{"formula": "bare, unpassivated (-111) surface of the monoclinic polymorph of HfO2", "case": "surface Hf atom (bonded to 6 O, and to O of the adsorbate; 0.9 Å below the adsorbate-free surface's top heavy atom; one of 2 alike) beside intact adsorbed CoCp(CO)2, coverage 0.76 per nm²", "xc": "r2SCAN ΔSCF on r2SCAN+rVV10 geometries", "remark": "its lab check passed, but had no case like this; its calibration, in a metal, may not carry over; less sure, as electrons probably drifted into a level that the hole pulls down; less sure for a transition metal in a compound", "E_B(Hf 4f7/2) (adsorbate-free surface E_vac = 0, calibrated to one experimental line) [eV]": 21.60}